First-principles data

DFT-r2SCAN gives Th4PaPt4Cd in P4/m, No. 83 a formation energy per atom of -1.0 eV/atom.